PBEsol ΔSCF on r2SCAN+rVV10 geometries predicts that an O atom (bonded to 3 Co of the surface; one of 2 alike) of reacted O2 (split into 2 × O (on Co)) on pristine cobalt (0001) substrate (surface coverage 1.19 nm⁻²) (remark: not checked against measurements; other products may be lower) has an O 1s binding energy shift relative to O bonded to 2 H in gas-phase H2O, with the work function of the adsorbate-free surface added of -5.07 eV.
RPBE ΔSCF on r2SCAN+rVV10 geometries gives a surface Ru atom (bonded to 2 H and 9 Ru, and to O of the adsorbate; level with the adsorbate-free surface's top heavy atom) beside reacted AlMe2(OiPr) (split into C4H10AlO (on Ru) and CH4 (with H from the slab, with no bond to the surface)) on Ru(0001), with a full layer of H in fcc hollows (coverage 0.99 per nm²) (remark: its lab check passed, but had no case like this; other products may be lower) a Ru 3d5/2 core-electron binding energy (CEBE) from EF on a scale anchored to one measured line of 279.97 eV and a Ru 3d5/2 chemical shift referenced to the substrate's own Ru 3d5/2 line of -0.02 eV.
HSE06 ΔSCF on r2SCAN geometries predicts that a Zn atom (neighbours O at 1.88, 1.95 and 2.05 Å; H at 1.75 Å; nearest metal Zn at 2.62 Å; 1.75 Å from the defect) at an O vacancy holding two H (charge 0; as two H on metals; the missing O was bonded to 1 In, 1 Ga and 2 Zn; nearest metals Ga at 1.8 Å, Zn at 2.0 Å, In at 2.2 Å, Zn at 2.3 Å and In at 3.6 Å) in a-InGaZnO4 (cooling rate 270 K/ps) (remark: not checked against measurements; a learned potential made the glass) has a Zn 2p binding energy relative to the average for zinc in the defect-free film of 0.16 eV.
DFT (r2SCAN) predicts that an O atom (bonded to 3 In and 1 Zn; 3.24 Å from the defect) at an O vacancy (charge 0; the missing O was bonded to 3 In; nearest metals In at 1.6 Å, In at 2.0 Å, In at 2.3 Å, In at 3.6 Å and In at 3.6 Å) in In-Zn-O in the amorphous phase (In:Zn at. ratio 2:1) (remark: not checked against measurements; a learned potential made the glass; it may ionize in a larger cell; with the core hole its sign may differ) has an initial-state O 1s core-level shift (CLS) from the mean O binding energy in the defect-free film of -0.01 eV and an initial-state O 1s core-level binding energy shift relative to the same atom in the defect-free structure of -0.08 eV.
DFT-PBEsol predicts that nitrogen-doped HfO2, monoclinic P21/c polymorph, 3.12% anion-site substitution, 1.56% of O sites vacant as compensation (epitaxially constrained to the polar phase's -2% biaxially strained (111) plane, in its own most stable orientation, Hf32O61N2 cell) (remark: not checked against measurements; the monoclinic phase is strongly distorted) has a shortest edge length of the pseudo-cubic unit cell of 5.029 Å, an intermediate axis length of the pseudocubic unit cell of 5.136 Å and a longest pseudocubic lattice constant of 5.328 Å.
ωB97M-V/C-PCM//B3LYP-D4 gives the aqueous cleavage of the Al-O bond of [Al(OH)3-OSi(OH)3]⁻ (a cluster model of a silicate of Al) by water (hydrolyzed in pure water, 3 more waters included explicitly) (remark: this method missed its lab check; the change with temperature is unreliable; the metal has fewer neighbors than in many solids, so may react far more easily than its film; the metal may hold too few waters; ωB97M-V's barriers on metals are below measured ones; forms with a further bridge, which can be much lower, were left out) a base-10 logarithm of the per-bond Eyring rate (s⁻¹) in neat water at 80 °C of 1.8 and a base-10 logarithm of the per-bond Eyring rate (s⁻¹) in neat water at 160 °C of 1.9.
LAK on r2SCAN geometries gives a 3C-SiC crystal (F-43m) with 3.0×10²¹ gallium atoms per cubic centimeter incorporated on 6.25% of its carbon sites (non-SOC calculation, ordered array of neutral impurities, host at its undoped r2SCAN lattice constants) (remark: not checked against measurements; its carriers are neither clearly free nor bound; the valence band edge is ill-defined) a computed mean energy of the minority-spin Ga p level in the gap (above the valence band edge) of 1.04 eV, a computed bottom of the minority-spin Ga p level in the gap (above the valence band edge) of 0.64 eV, a computed top of the minority-spin Ga p level in the gap (above the valence band edge) of 1.45 eV, a filling of the minority-spin Ga p level in the gap of 76 % and a share on Ga of the minority-spin Ga p level in the gap of 31 %.
rev-vdW-DF2 gives CH2C* → CH2* + C* on the Mo/N-terminated β-Mo2N(001) surface a breaking C–C bond length in the transition state of 2.19 Å, a transition-state imaginary-mode wavenumber with immobile slab atoms, sign dropped of 330 cm^-1, a q_Bader(ads) at the TS of -1.43 e and a ZPE correction to the forward barrier of -0.07 eV.
LAK + Boltzmann transport with a constant mean free path gives orthorhombic B1 Co1 W1 (space group Pnma) (r2SCAN cell and atomic positions, with c > a > b) (remark: the same calculation in r2SCAN missed its lab check) an ordinary RH (B ∥ a, B → 0, 295 K) of 4.37 ×10⁻¹⁰ m³/C, an ordinary RH at 295 K (H ∥ b, low-field limit, negative if electron-like) of 5.78 ×10⁻¹⁰ m³/C, a weak-field ordinary Hall constant at 295 K for a c-axis field (positive if hole-like) of -11.3 ×10⁻¹⁰ m³/C and an ordinary ⟨RH⟩ (295 K, B → 0, orientation average) of -0.396 ×10⁻¹⁰ m³/C.
scalar-relativistic LDA predicts that a free pair of neutral nitrogen and tungsten atoms (CM-frame energies, classical scattering off the repulsive wall of the lowest electronic state found) (remark: not checked against measurements) has a transport cross section at 100 eV of 2.60 Å², a transport cross section at 300 eV of 1.65 Å², a transport cross section at 1000 eV of 0.852 Å² and a transport cross section at 3000 eV of 0.408 Å².
RPBE//r2SCAN+rVV10 gives the reaction SiH3CH3(g) → SiH2CH3* + H* (dissociative adsorption) at the two atoms of one dimer (bare Si and bare Si) on clean Si0.5Ge0.5(001)-(2×1) surface of a layer commensurate with the silicon lattice (−2.0% in-plane strain) (slab model with a 2.36 nm² lateral cell) (remark: not checked against measurements; one random arrangement of the alloy) an adsorption energy before reaction (negative if bound) of 0.03 eV and an overall reaction energy, from the separated reactants to the product of -1.48 eV.
RPBE predicts that diffusion of the Si vacancy along the coincidence interface of tetragonal MoSi2(110) with Ti-terminated TiN(111) (4:9 surface unit cells, twist angle 0.1°, in-plane strain in TiN of 0.9% and 0.6%) (remark: the same calculation in r2SCAN missed its lab check; an idealized interface) has an energy of the defect at the boundary minus that of the same defect in bulk MoSi2 of -1.32 eV.
r2SCAN+rVV10 predicts that chlorine-modified In2O3(111) (bixbyite, bare starting surface, 6.8 substitutions/nm², each replacing one O with 2 Cl) (periodic surface cell, 1.78 nm² in area) (remark: a rebuilt layer, which a real surface needn't reach; from a provisional projection) has a mean ICOHP per Cl–In bond, added Cl with 3 In neighbours of -2.53 eV and a mean ICOBI per Cl–In bond, added Cl with 3 In neighbours of 0.34.
ωB97M-V//r2SCAN+rVV10 gives the reaction Sn(CH3)4* → Sn vacancy + Sn(CH3)4(g) at a top Sn atom (originally bonded to 6 F) on SnF4(001) (periodic surface cell, 1.65 nm² in area) (remark: not checked against measurements; a state is an ion pair, not a neutral adsorbed molecule; a state may be metastable) an E_des of the etch product of 2.29 eV.
LC-ωPBE-D3(BJ)/SMD//B3LYP-D4 gives Zr-N bond breaking by aqueous HCl etchant on surface-oxidized Zr nitride (surface cluster model Zr(OH)3-NHZr(OH)3) (microsolvated by 3 additional H2O, c(preassociated etchant) = 1 mol/L, entering ligand first adds to the metal center) (remark: this method missed its lab check; the change with temperature is unreliable; rough, as its top isn't a saddle; the metal has fewer neighbors than in many solids, so may react far more easily than its film; the metal may hold too few waters; ωB97M-V's barriers on metals are below measured ones; forms with a further bridge, which can be much lower, were left out) a log10 of the Eyring rate constant per bond (s⁻¹) at 80 °C and 1 M preassociated etchant of 2.6.
r2SCAN + T-matrix and Boltzmann transport predicts that a substitutional Te atom in alpha-Ge (+2 charge state, excluding phonon scattering by free carriers) (remark: this method missed its lab check on dopants that give free carriers) has a lattice thermal conductivity at room temperature for a defect concentration of 1 × 10¹⁷ cm⁻³ of 60.3 W/(m·K), a κph (T = 300 K, n_def = 1 × 10¹⁸ cm⁻³) of 60.0 W/(m·K), a 300 K lattice thermal conductivity at a defect density of 1E19 cm-3 of 57.2 W/(m·K), a κL at room temperature with 1 × 10²⁰ defects/cm³ of 43.5 W/(m·K) and a phononic thermal conductivity at room temperature with 1 × 10²¹ defects per cubic centimetre of 21.3 W/(m·K).
LAK on r2SCAN geometries predicts that an O atom (bonded to 2 In and 1 Zn; 3.46 Å from the defect) at an O vacancy holding one H (charge -1; as H on metal; the missing O was bonded to 2 In and 1 Ga; nearest metals Ga at 1.5 Å, In at 1.7 Å, In at 2.3 Å, Ga at 3.8 Å and In at 3.9 Å) in amorphous mixed oxide of indium, gallium and zinc in the atomic proportions 2:1:1 (remark: such values missed their lab check; a learned potential made the glass; metals trap two of the electrons, and in HSE06 such forms are almost never as stable as charge +1; the sign means little, as η is near 1) has a C_Q(¹⁷O) of -3.60 MHz.
DFT (r2SCAN) gives an O atom (bonded to 4 In; 3.67 Å from the defect) at an O vacancy (charge 0; the missing O was bonded to 4 In; nearest metals In at 1.7 Å, In at 2.1 Å, In at 2.5 Å, In at 2.6 Å and Ga at 3.8 Å) in amorphous In-Ga oxide (In:Ga = 1:1) (remark: such values missed their lab check; a learned potential made the glass; includes a lasting rearrangement of the glass) a C_Q(¹⁷O) of 1.92 MHz and an EFG asymmetry parameter η of 0.46.
RPBE//r2SCAN+rVV10 predicts that the reaction Ti* + 2 Ga(CH3)3(g) → [2 Ga in Ti's place, with 2 CH3 adsorbed]* + Ti(CH3)4(g) at a top Ti atom (originally bonded to 5 O) on bare r-TiO2(110) (r = rutile) (periodic surface cell, 1.15 nm² in area) (remark: not checked against measurements; a state may be metastable; sensitive to the slab's thickness; the new atom lies far from the old one's site) has a conversion reaction energy of 2.75 eV.
PBE0-D3(BJ) on r2SCAN+rVV10 geometries gives the reaction Hf-O + H2O → Hf-OH + H-O of one molecule with one Hf-O bond in HfAl2O5 (amorphous) (reaction at one typical 2.23 Å bond, where the attacked Hf has 5 O ligands and the departing O binds 1 Al and 2 Hf at 100° and 140° to that bond) (remark: the same calculation in r2SCAN+rVV10 missed its lab check on reaction energies; a learned potential made the glass; other bonds change too; the search is unsure in glasses with a metal; the molecule falls apart with no barrier) an energy of reaction from the separated gas molecule and glass, negative when energetically favored of 0.20 eV.
hybrid DFT (HSE06) predicts that a vacancy of Al next to a vacancy of As in zinc-blende AlAs (space group F-43m) (in its lowest form at each charge) (remark: not checked against measurements) has a (0/+1) thermodynamic transition level above the valence band edge of 0.57 eV, a pressure derivative of the (+1/0) level position above the valence-band maximum of -21 meV/GPa and a pressure dependence of the (+1/0) level depth below EC, d(EC − ET)/dP of 0 meV/GPa.
transition-state theory on r2SCAN+rVV10 predicts that the reaction O-H* + MoCl5 → O-MoCl4* + HCl at a full inhibitor layer of butylsilane (bound by SiH3(nBu) + H* → SiC4H11* + H2; 2.7 per nm²) on amorphous Al2O3 with 7.2 OH per nm² (1.11 nm² cell, gas at 10 Pa) (remark: not checked against measurements; an unconfirmed saddle; one patch of a glass that a learned potential made; the separated products may be too high; the slab has a lower form; with estimated vibrations) has a log10 of the net turnover frequency in s⁻¹ at 250 °C, neglecting competing reactions of -5.1, a log10 of the net turnover frequency in s⁻¹ at 400 °C, neglecting competing reactions of -4.5 and a log10 of the net turnover frequency in s⁻¹ at 550 °C, neglecting competing reactions of -4.1.
LAK on r2SCAN geometries gives an In atom (bonded to 6 O at 2.12 to 2.26 Å) in amorphous mixed oxide of indium, gallium and zinc in the atomic proportions 4:1:1 (defect-free, melt-quenched sample 3) (remark: such values missed their lab check, which had only other elements; a learned potential made the glass; the sign means little, as η is near 1) a quadrupole coupling constant C_Q of ¹¹⁵In of 113 MHz.
harmonic transition-state theory on r2SCAN+rVV10//rev-vdW-DF2 predicts that the reaction TiCpCl3* + Al* → TiCpCl2* + AlCl* on Al-terminated Al3Ti(110) (remark: the same calculation in rev-vdW-DF2 missed its lab check on barriers; may include the slab's own magnetism; a lower path, on which other bonds change too, may exist; a lower minimum lies just before the saddle) has a log10 of the site-normalized forward rate constant in s⁻¹ at unit coverages, 200 °C of 5.8, a log10 of the site-normalized forward rate constant in s⁻¹ at unit coverages, 300 °C of 6.9 and a log10 of the site-normalized forward rate constant in s⁻¹ at unit coverages, 400 °C of 7.6.
ωB97M-V/C-PCM//B3LYP-D4 gives the aqueous cleavage of the Si-C bond of Si(OH)3-C≡CH (a cluster model of a low-k film, as made or after a plasma) by F⁻ (3 further explicit waters, etchant at 1 mol/L, associative path) (remark: this method missed its lab check; B3LYP-D4 and ωB97M-V disagree, so the saddle may be misplaced) a Δ‡G at 25 °C (greatest increase from the reactants or any preceding local minimum) of 45.0 kJ mol⁻¹ and a decadic logarithm of the Eyring–Polanyi rate per bond in s⁻¹ at 25 °C with etchant at 1 mol dm⁻³ of 4.9.
r2SCAN+rVV10 gives α-cristobalite SiO2(101) with 4.9 OCH3 per nm² and adsorbed H2S (not dissociated, surface concentration 0.61E14 cm-2) (remark: distant slab atoms move, so it may depend on the cell's size) a shortest nonbonded distance from H of the adsorbed species to O of the substrate surface of 2.31 Å and a largest S-H bond length change, adsorbed minus free molecule of 0.004 Å.
r2SCAN+rVV10 with PBEsol's Born charges and ε∞ gives TiO2 (anatase, 8 f.u.) with 2 of the Ti sites occupied by Sc and 1 of the O sites vacant (most stable ordering identified (P1), optimized at zero stress, undistorted anatase axes labeled so that a ≤ b, single-domain state at 0 K and fixed strain) (remark: this method missed its lab check; the anatase cell is probably only metastable; the anatase cell is partly reconstructed) an average static permittivity ⟨εs⟩ of 22.2, a static dielectric constant along a of 18.7, an εb(0) of 25.8 and a static permittivity εc of 22.1.
harmonic transition-state theory on optB88-vdW//rev-vdW-DF2 gives the surface reaction SiHCH3* → SiCH3* + H* on the Ni-terminated δ-Ni2Si(100) surface (axes b < a < c) (remark: the same calculation in rev-vdW-DF2 missed its lab check on barriers) a log10(kf/s⁻¹) at 200 °C of 10.4, a log10(kf/s⁻¹) at 300 °C of 10.9, a log10(kf/s⁻¹) at 400 °C of 11.3 and a lg(k_rev/s⁻¹) at 300 °C, site-normalised, unit coverages of 11.4.
r2SCAN+rVV10 gives the (100) 180° domain wall in tetragonal Pb0.833Sr0.167TiO3 (1 random config., N_sites = 180) an a (single domain) of 3.889 Å and a c-axis lattice parameter (single domain) of 4.104 Å.
r2SCAN with HSE06 band edges gives interstitial P in HfO2 (space group Pca21) (in the growth that favours it most, with chemical potentials relative to the elements of 0 eV for P) (remark: a lower state may be missing; not checked against measurements) a formation energy (charge -3, Fermi level at VBM) of 18.64 eV and a formation energy with the Fermi level at midgap of 4.97 eV.
RPBE//rev-vdW-DF2 gives splitting of chemisorbed HN(CH3)2 into adsorbed CH3NHCH2 and a hydrogen adatom on Si-terminated CoSi2(111) a barrier height from the adsorbed reactant to the transition state of 1.40 eV and an Ea,app (from the gas-phase reactant) of 0.94 eV.
RPBE//rev-vdW-DF2 predicts that Al(C2H5)(CH3) surface species on an Al3Ta(110) slab with aluminum termination (remark: the same calculation in rev-vdW-DF2 missed its lab check) has a formation energy, ΔE_form, using solid Al, CH4 gas and H2 gas as references of 2.24 eV.